Simulation summary

otherwise adsorbate-free Si(001)-(2×1), reaction GaCH3* → Ga* + CH3* (decomposition of an adsorbed fragment; the group's CH3 moves to a surface Si atom that is two bonds from its site) bridging the two atoms of one dimer (Si and Si), surface cell area 2.36 nm²; HSE06-D3(BJ)//r2SCAN+rVV10 (remark: r2SCAN+rVV10 missed its lab check on barriers; the surface rearranged as it relaxed); forward barrier from the beginning of the reaction path 1.01 eV; activation energy for the back reaction 2.04 eV
α-cristobalite SiO2(101) with 4.9 single silanols per nm², reaction O-SiMe3* + SiCl4 → O-SiCl3* + SiMe3Cl (inhibitor's displacement; following O-H* + SiMe3(NMe2) → O-SiMe3* + HNMe2; the grafted Si is bonded to one O of the surface), 1.63 nm² cell; ωB97M-V//r2SCAN+rVV10 with a CCSD(T) cluster correction (remark: not checked against measurements); transition-state energy relative to the adsorbed state 2.96 eV; ΔE‡ measured from the infinitely separated reactants 2.47 eV; reverse barrier from the adsorbed products 3.12 eV; overall reaction barrier, maximum energy rise from any state to a subsequent state, including product desorption 2.96 eV